DFT results

At the r2SCAN+rVV10 level, a regular silicon-silicon bond near the interface of SiO₂ with (001) silicon (structural model 2) (1.9 Å into the Si from interface 1, total charge 0, reaction: Si-Si + NH3 → Si-NH2 + H-Si) (remark: one path at one site in one model; an end point may not be fully relaxed; the path dips below its start; not checked against measurements) shows an initial-state energy relative to the isolated neutral site and gas-phase NH₃ of -0.20 eV.
At the HISS level, a regular Si-O bond near the interface of SiO2 on Si0.5Ge0.5(001) strained to Si (0.6 Å into the Si0.5Ge0.5 from interface 1, total charge 0, reaction: Si-O + NH3 → Si-NH2 + H-O) (remark: one path at one site in one model; the bonds that change differ from those named; not checked against measurements) shows an initial-state energy relative to the isolated neutral site and gas-phase NH₃ of 0.53 eV, a ΔETS vs. neutral site + NH₃(g) of 2.29 eV and an energy change from the isolated neutral site and gaseous NH₃ to the final state of 1.97 eV.